WBa$_2$O$_3$F$_4$ (110) (space group Cc, monoclinic); DFT (r2SCAN); specific surface energy 0.47 J m-2
PtHfTe4 (space group Pmn21), (001) surface; r2SCAN+D4; specific surface energy 0.13 J m-2
La$_5$As$_4$Te (105) (space group Immm, orthorhombic); r2SCAN+rVV10; specific surface energy 0.75 J m-2
Zn$_3$RuMg$_2$ (01$\bar{1}$2) (space group R$\bar{3}$m, rhombohedral); DFT (r2SCAN); specific surface energy 1.46 J m-2